Simulation summary

ordered MgSe$_{0.5}$S$_{0.5}$ (100) surface [P$\bar{4}$m2] / r2SCAN meta-GGA / surface energy σ 0.60 J/m^2
Pd2GeAs [Pmn21] / r2SCAN meta-GGA / calculated density 8.99 g/cm3 / energy above the lowest-energy combination of other phases 75 meV atom⁻¹ / atomisation energy per atom 4.09 eV atom⁻¹ / D(E$_{F}$) 0.40 per eV per atom
Bi$_{3}$TlTe$_{2}$I$_{6}$ [Pc] / r2SCAN+rVV10 / calculated density 6.29 g/cm3 / energy above the lowest-energy combination of other phases 28 meV atom⁻¹ / atomisation energy per atom 2.45 eV atom⁻¹
Hf$_{11}$C$_{8}$Cl$_{6}$ [P3m1] / r2SCAN, for the best-conducting or the mean polarisation (remark: above a zero of ε1 at 1.93 eV that is too damped to count) / lowest plasmon energy (best-conducting or mean polarization) 21.54 eV
Cr3Si-type Nb$_{3}$Sb / r2SCAN meta-GGA / ratio of the two largest principal plasma energies (smaller/larger) 1 / solar absorptance of a flat surface 40 % / daylight transmittance at a film thickness of 10 nm 14 % / plasmonic figure of merit −ε′/ε″ at 633 nm 0.00 / R at 633 nm 56 % / absolute reflectance anisotropy between polarizations at 633 nm 0 points
Ga$_{12}$CdCs$_{4}$Sb$_{6}$P$_{4}$ [Cm] / phonons at Γ and the response to a field (r2SCAN) / static dielectric constant ε$_{s}$ (AMSET input) 17.8 / effective energy of the polar optical phonons 21 meV
pyrite-type MgTe2 [Pa-3] / r2SCAN meta-GGA / net magnetic moment μ 0.00 μB/atom
Be$_{2}$SiS$_{4}$ [Pmn2$_{1}$] / r2SCAN+rVV10 with the gap of HSE06, with independent particles / highest principal refractive index n$_{max}$ (λ → ∞) 2.30 / effective single-oscillator energy 7.8 eV